DFT results

Pt4SeS3Te4, sheet / r2SCAN (remark: doubtful) / ionisation energy 6.4 eV
In5GaTe3Se3, 2D slab / rSCAN / ionisation energy 5.9 eV
cadmium dibromide, Ga(Cd) in a sheet, 1/12 substitution / PBE / ionisation energy 5.5 eV
ordered GeS0.2Te0.8 (010) surface (Cm), 6.1 Å slab / PBEsol / ionisation energy 4.6 eV